Calculated properties

Formula & Symmetry & System & Theory & Remark & Result \\
\hline
In-Ga-Zn oxide (amorphous, 3:1:2 metal atomic ratio) & - & O atom (of a hydroxyl; neighbours In at 2.16 Å (which has 6 O), In at 2.17 Å (6 O), Zn at 2.25 Å (5 O); H at 0.981 Å; 0.98 Å from the defect) at interstitial H (charge -1; as a hydroxyl; nearest metals Zn at 2.2 Å, In at 2.5 Å, In at 2.7 Å, Ga at 3.3 Å and Ga at 3.3 Å) & HSE06 on r2SCAN geometries & such values missed their lab check; a learned potential made the glass; the structure isn't a minimum in HSE06; it may ionize in a larger cell; metals trap two of the electrons, and in HSE06 such forms are almost never as stable as charge +1; includes a lasting rearrangement of the glass & nuclear quadrupole coupling constant C_Q of ¹⁷O -5.41 MHz; quadrupolar asymmetry 0.70 \\
In-Ga-Zn oxide (amorphous, 1:3:6 metal atomic ratio) & - & Zn atom (bonded to 4 O; 2.37 Å from the defect) at an O vacancy holding one H (charge -1; as H on metal; the missing O was bonded to 1 In, 2 Ga and 1 Zn; nearest metals Ga at 1.7 Å, Ga at 1.7 Å, Zn at 1.9 Å, In at 2.6 Å and Ga at 3.2 Å) & r²SCAN & such values missed their lab check; a learned potential made the glass; metals trap two of the electrons, and in HSE06 such forms are almost never as stable as charge +1 & ⁶⁷Zn NQCC (C_Q) 36.4 MHz; quadrupolar asymmetry 0.55 \\
fragmentation of gaseous HfFCl₃⁺ to HfCl₃⁺ and a neutral F atom & - & - & ωB97M-V//ωB97X-D3(BJ) & not checked against measurements & dissociation energy at 0 K 3.14 eV \\
defect complex of an oxygen vacancy and an added fluorine atom near the a-SiO₂/a-InGaZnO₄ heterointerface (model 2) & - & 3.4 Å into the amorphous InGaZnO4 from interface 2 & HSE & one site in one model; shallow levels aren't counted & thermodynamically stable charge state for all Fermi levels in the gap of amorphous InGaZnO₄ 1 e \\
β-Ga2O3 & C2/m & interstitial H next to interstitial O, in its lowest form at each charge & DD-r2SCAN & not checked against measurements & minimum principal component of the elastic dipole tensor, charge state -1, Fermi level at the valence band maximum (positive for expansion) 14.5 eV; P2 (principal elastic dipole components ordered P1 ≤ P2 ≤ P3, positive = expansive), q = -1, EF = E_VBM 21.0 eV; maximum eigenvalue of the elastic dipole tensor Pij for q = -1 and EF = E_VBM (positive = expansive) 21.6 eV \\
near-interface N dangling bond with mixed back bonds (two Ga, one Al) for SiO₂ on polar-oriented Al₀.₂₅Ga₀.₇₅N & - & 0.8 Å into the Al0.25Ga0.75N from interface 2, the N face, (000-1), of Al0.25Ga0.75N against SiO2, total charge 0, reaction: N• + H2 → N-H + H & LC-ωPBE + transition-state theory with a kT/h prefactor & one path at one site in one model; not checked against measurements & log10 of the backward rate constant in s⁻¹, including ZPE correction, at 125 °C 2.0; log10 of the backward rate constant in s⁻¹, including ZPE correction, at 400 °C 6.7 \\
In-Ga-Zn oxide (amorphous, 4:1:1 metal atomic ratio) & - & O atom (of a hydroxyl; neighbours Ga at 1.91 Å (which has 4 O), In at 2.24 Å (6 O); H at 0.969 Å; 0.97 Å from the defect) at interstitial H (charge -1; as a hydroxyl; nearest metals Ga at 2.4 Å, In at 2.6 Å, In at 2.7 Å, In at 2.8 Å and In at 3.2 Å) & r²SCAN & such values missed their lab check; a learned potential made the glass; metals trap two of the electrons, and in HSE06 such forms are almost never as stable as charge +1; includes a lasting rearrangement of the glass; the sign means little, as η is near 1 & nuclear quadrupole coupling constant C_Q of ¹⁷O -6.85 MHz; quadrupolar asymmetry 0.92 \\
L12 Pt3Ga & Pm-3m & r2SCAN structure & LAK + Boltzmann transport with a constant relaxation time & the same calculation in r2SCAN missed its lab check on Hall coefficients for a constant mean free path; the lattice has imaginary phonons at 295 K in one or more functionals & weak-field ordinary Hall coefficient at 295 K 1.42 ×10⁻¹⁰ m³/C \\